DFT results

Fe1 In1 Rh2 (P4/mmm, #123) was studied in DFT-PBEsol, where its average DOS within approximately ±0.2 eV of the Fermi level equals 0.840 states/eV per atom, its Fermi-surface average of v_F equals 2.269 10⁵ m/s, its spin polarization near the Fermi level equals -70.34 % and its maximum local spin moment equals 3.233 μ_B.
In1 Pt2 Zn1 (Pmm2, #25) ((010) plane strained biaxially by +1%) was studied in DFT (LDA), where its average DOS within approximately ±0.2 eV of the Fermi level equals 0.267 states/eV per atom, its Fermi-surface average of v_F equals 10.42 10⁵ m/s, its E_strained − E_unstrained equals 2.197 meV/atom and its mean in-plane stress σ_∥ (positive = tensile) equals 2.411 GPa.
Within TM, Al1 B4 Mg1 (P6/mmm, #191) is found to have an average DOS within approximately ±0.2 eV of the Fermi level of 0.114 states/eV per atom.
Within DFT-PBEsol, Cu1 La1 Si1 (P6₃/mmc, #194) is found to have an average DOS within approximately ±0.2 eV of the Fermi level of 0.546 states/eV per atom.
Within WC, In1 N2 Sn1 Zr4 (P6̄m2, #187) is found to have an average DOS within approximately ±0.2 eV of the Fermi level of 0.426 states/eV per atom.
Within DFT-r2SCAN, MoSi (P213) is found to have an average DOS within approximately ±0.2 eV of the Fermi level of 0.627 states/eV per atom.
Within OFR2, AgYScAl (F-43m) is found to have an average DOS within approximately ±0.2 eV of the Fermi level of 0.724 states/eV per atom and a Fermi-surface average of v_F of 3.120 10⁵ m/s.
Within DFT-PBEsol, Co1 Fe1 Pt2 (I4̄m2, #119) (remark: not the ground state) is found to have an average DOS within approximately ±0.2 eV of the Fermi level of 1.390 states/eV per atom, a Fermi-surface average of v_F of 2.176 10⁵ m/s, a spin polarization near the Fermi level of 17.43 %, a Voigt–Reuss–Hill shear modulus of 88.24 GPa, a VRH Young's modulus of 237.2 GPa and a C11 of 316.4 GPa.
Cu1 Ir1 Pt2 (Pmmm, #47) was studied in DFT-HSE06, where its average DOS within approximately ±0.2 eV of the Fermi level equals 0.720 states/eV per atom and its Fermi-surface average of v_F equals 3.701 10⁵ m/s.
Ni1 Sb2 Zn1 (P3̄m1, #164) was studied in DFT-PBEsol, where its average DOS within approximately ±0.2 eV of the Fermi level equals 0.398 states/eV per atom, its Fermi-surface average of v_F equals 6.202 10⁵ m/s, its Voigt–Reuss–Hill shear modulus equals 39.91 GPa, its VRH Young's modulus equals 104.3 GPa, its C11 equals 145.3 GPa and its C12 equals 70.70 GPa.
Within DFT-PBEsol, VFe4Pd (F-43m) (on the lattice of NbFe4Pd) (remark: doubtful) is found to have an average DOS within approximately ±0.2 eV of the Fermi level of 0.982 states/eV per atom, a spin polarization near the Fermi level of -8.47 % and a maximum local spin moment of 1.897 μ_B.
In1 Ru2 Y3 (P4/mmm, #123) ((110) plane strained biaxially by +2%) was studied in WC, where its average DOS within approximately ±0.2 eV of the Fermi level equals 0.540 states/eV per atom, its E_strained − E_unstrained equals 6.193 meV/atom and its mean in-plane stress σ_∥ (positive = tensile) equals 2.289 GPa.
Within DFT (LDA), Mo1 Sn1 Te4 (Cm, #8) is found to have an average DOS within approximately ±0.2 eV of the Fermi level of 0.518 states/eV per atom, a Voigt–Reuss–Hill shear modulus of 16.55 GPa, a VRH Young's modulus of 44.22 GPa, a polycrystalline Poisson's ratio ν (Hill average) of 0.336, a speed of sound (longitudinal, polycrystalline) of 3.037 km s⁻¹ and a transverse wave speed c_T in a polycrystalline solid of 1.509 km s⁻¹.
Within DFT-r2SCAN, Ta2CSb (P63/mmc) is found to have an average DOS within approximately ±0.2 eV of the Fermi level of 0.426 states/eV per atom.
Within rev-vdW-DF2, CaLa2GeN (P4/mmm) is found to have an average DOS within approximately ±0.2 eV of the Fermi level of 0.428 states/eV per atom.
Within LDA+SOC, Al3 Ba1 (Pmmm, #47) is found to have an average DOS within approximately ±0.2 eV of the Fermi level of 0.347 states/eV per atom.